Simulation summary

As dangling bond (backed by two Ga) with added F near the interface of Al2O3 on As-terminated GaAs(001), depth 0.7 Å in the GaAs, upper As-terminated (001) face against Al2O3, interface 1; HISS (remark: one site in one model; shallow levels aren't counted; a lower structure may be missing; the passivant doesn't stay bonded at the defect; the defect moves or rebonds away from this site); stable charge across the gap of GaAs 0.00 e